Simulation summary

low-cristobalite SiO$_2$(101) carrying 4.9 single (Q³) SiOH groups per 100 Å², reaction O-H* + TiF4 → O-TiF3* + HF (first ligand exchange), cell area 1.63 nm² | r2SCAN+rVV10 (remark: not checked against measurements) | adsorption energy before reaction (negative if bound) -1.09 eV | reaction energy (from the separated reactants to the separated products) -0.07 eV | reaction energy (from the separated reactants to the separated products, at the best site found) -0.18 eV | reaction energy (from the separated reactants to the adsorbed products, before desorption) -0.86 eV | desorption energy of the gaseous product 0.80 eV
gas-phase ligand-exchange reaction TaI$_5$ + SiH$_2$Cl$_2$ → TaClI$_4$ + SiH$_2$ClI | r2SCAN-D4//ωB97X-D3(BJ) (remark: not checked against measurements) | activation enthalpy at 298 K (from separated reactants, singlet path) 72.0 kJ/mol
Si dangling bond back-bonded to three O atoms near the interface of SiO$_2$ on the polar (0001) and (000-1) faces of 4H-SiC, 4.6 Å into the amorphous SiO2 from interface 1, the Si face, (0001), of 4H-SiC against SiO2, total charge 0, reaction: Si• + HF → Si-F + H | HISS (remark: one path at one site in one model; the released atom ends up bonded, not free; an end point may not be fully relaxed; more than one step, with one saddle converged; the reactants have a lower arrangement; not checked against measurements) | forward barrier 1.02 eV
a-In–Ga–Zn–O with cation ratio In:Ga:Zn = 1:4:1, O atom (bonded to 1 In, 1 Ga and 2 Zn; 2.62 Å from the defect) at interstitial H (charge -1; as H on metal; nearest metals Ga at 1.6 Å, Zn at 2.5 Å, Ga at 2.7 Å, In at 2.9 Å and In at 3.3 Å) | r²SCAN (remark: not checked against measurements; a learned potential made the glass; usually not the lowest form at this charge; without the cell's charged background, about 0.2 eV higher per unit of positive charge; with the core hole its sign may differ) | initial-state O 1s binding-energy shift (relative to its element's mean in the defect-free film) 0.14 eV | initial-state O 1s binding-energy shift (relative to the same atom without the defect) 0.06 eV